DFT (PBEsol) gives S3SbY (space group P21/m, No. 11) a hole effective mass (harmonic mean over directions) of 0.609 m₀, a Voigt–Reuss–Hill shear modulus of 31.94 GPa, a modulus of elasticity (Hill average) of 82.22 GPa, a ν_VRH of 0.287 and a polycrystalline longitudinal sound velocity of 4.837 km s⁻¹.